First-principles data

Compound	Symmetry	Case	Functional	Remark	Result
Hf5SnN6 (hafnium tin nitride)	C2/m, No. 12	under biaxial strain of +2.4% in the (010) plane, other dimensions fixed	PBEsol	-	mean nearest-neighbour (NN) spacing 2.246 Å; smallest first-neighbour distance of hafnium 2.203 Å; maximum distance from Hf to its first-shell neighbors 2.366 Å
Ga2SbB3N6	P3m1, No. 156	constrained to the Ga2AlB3N6 lattice	PBE	-	mean nearest-neighbour (NN) spacing 1.663 Å; ⟨d_NN⟩ (Sb site, 4-fold coordination) 2.111 Å
NiO8I2	-	freestanding sheet	PBEsol	-	mean nearest-neighbour (NN) spacing 1.818 Å; z_max − z_min of the atomic positions 7.127 Å; lattice constant a 5.108 Å; ⟨d_NN⟩ (I site, 4-fold coordination) 1.812 Å
La3AgSiS7	P63, No. 173	under biaxial strain of -1.5% in the (0001) plane, other dimensions fixed	PBE	-	mean nearest-neighbour (NN) spacing 2.428 Å; smallest first-neighbour distance of lanthanum 2.897 Å; maximum distance from La to its first-shell neighbors 3.704 Å
intermetallic GaPb	R-3m, No. 166	constrained to the AlPb lattice	PBE	-	mean nearest-neighbour (NN) spacing 3.241 Å; ⟨d_NN⟩ (Ga site, 12-fold coordination) 3.314 Å
WS2 (tungsten sulfide)	-	freestanding sheet, constrained to the WSe2 lattice	PBE	-	mean nearest-neighbour (NN) spacing 2.451 Å; z_max − z_min of the atomic positions 3.054 Å; ⟨d_NN⟩ (S site, 3-fold coordination) 2.451 Å
B31 NiSi	-	under biaxial strain of +2.4% in the (001) plane, other dimensions fixed	PBEsol	-	mean nearest-neighbour (NN) spacing 2.292 Å; smallest first-neighbour distance of nickel 2.292 Å; maximum distance from Ni to its first-shell neighbors 2.709 Å
intermetallic CoAl	P213, No. 198	shear strain of +3.6% between the [110] and [001] directions	PBEsol	-	mean nearest-neighbour (NN) spacing 2.361 Å; smallest first-neighbour distance of aluminum 2.339 Å; maximum distance from Al to its first-shell neighbors 2.869 Å
LiCuMn2O4 (lithium copper manganese oxide)	P-1, No. 2	under biaxial strain of -3.6% in the (001) plane, other dimensions fixed	PBE	-	mean nearest-neighbour (NN) spacing 1.827 Å; smallest first-neighbour distance of copper 1.807 Å; maximum distance from Cu to its first-shell neighbors 1.807 Å
TiSi2O6	C222	on the lattice of SnSi2O6	PBEsol	-	mean nearest-neighbour (NN) spacing 1.654 Å; ⟨d_NN⟩ (Ti site, 4-fold coordination) 1.814 Å
Sn2GeSi3N8	Pm	+2.4% uniaxial strain along [001], other dimensions held	r2SCAN	-	mean nearest-neighbour (NN) spacing 1.817 Å; smallest first-neighbour distance of nitrogen 1.745 Å; maximum distance from N to its first-shell neighbors 2.028 Å
NiO (nickel oxide)	-	freestanding sheet, constrained to the SnO lattice	PBEsol	doubtful	mean nearest-neighbour (NN) spacing 1.905 Å; z_max − z_min of the atomic positions 0.462 Å; ⟨d_NN⟩ (Ni site, 4-fold coordination) 1.905 Å
InAlPSb	P3m1, No. 156	constrained to the InGaPSb lattice	PBE	-	mean nearest-neighbour (NN) spacing 2.552 Å; ⟨d_NN⟩ (Al site, 4-fold coordination) 2.541 Å
ScAgOSe	I41md, No. 109	constrained to the GdAgOSe lattice	PBEsol	-	mean nearest-neighbour (NN) spacing 2.268 Å; d_avg (Sc site to first-shell neighbours) 1.865 Å
HfSSe	-	freestanding sheet, constrained to the PtSSe lattice	PBEsol	-	mean nearest-neighbour (NN) spacing 2.566 Å; z_max − z_min of the atomic positions 3.055 Å; ⟨d_NN⟩ (Hf site, 6-fold coordination) 2.588 Å
SnSiCS	-	freestanding sheet	PBEsol	-	mean nearest-neighbour (NN) spacing 2.007 Å; z_max − z_min of the atomic positions 3.901 Å; lattice constant a 3.469 Å; ⟨d_NN⟩ (Sn site, 3-fold coordination) 2.247 Å
CaMgAgN	F-43m	on the lattice of BaMgAgN	PBEsol	-	mean nearest-neighbour (NN) spacing 3.000 Å; ⟨d_NN⟩ (Ca site, 8-fold coordination) 3.000 Å
TlGaPAs	R3m, No. 160	constrained to the InGaPAs lattice	PBE	-	mean nearest-neighbour (NN) spacing 2.491 Å; ⟨d_NN⟩ (Tl site, 4-fold coordination) 2.618 Å
GaTe	-	sheet, +1% biaxial strain in its plane	r2SCAN	-	mean nearest-neighbour (NN) spacing 2.561 Å; z_max − z_min of the atomic positions 4.914 Å; smallest first-neighbour distance of gallium 2.435 Å; maximum distance from Ga to its first-shell neighbors 2.686 Å
GeTe	-	sheet	PBE	-	mean nearest-neighbour (NN) spacing 2.738 Å; z_max − z_min of the atomic positions 3.038 Å; lattice constant a 4.241 Å; length of lattice vector b 4.391 Å; ⟨d_NN⟩ (Te site, 3-fold coordination) 2.828 Å
Ta2WMoSe8	Pmm2	+3.6% biaxial strain in the (010) plane, other dimensions held	PBE+D3(BJ)	-	mean nearest-neighbour (NN) spacing 2.577 Å; smallest first-neighbour distance of tantalum 2.597 Å; maximum distance from Ta to its first-shell neighbors 2.619 Å
Nb2O5 (niobium oxide)	Pbam, No. 55	constrained to the V2O5 lattice	PBEsol	-	mean nearest-neighbour (NN) spacing 1.842 Å; ⟨d_NN⟩ (Nb site, 4-fold coordination) 1.866 Å
YPt5	P6/mmm	on the lattice of YRh5	PBEsol	-	mean nearest-neighbour (NN) spacing 2.650 Å; d_avg (Pt site to first-shell neighbours) 2.592 Å
Zn4Ta2O9 (zinc tantalum oxide)	P-3c1, No. 165	under biaxial strain of -1.5% in the (0001) plane, other dimensions fixed	r2SCAN	-	mean nearest-neighbour (NN) spacing 1.939 Å; smallest first-neighbour distance of oxygen 1.889 Å; maximum distance from O to its first-shell neighbors 2.270 Å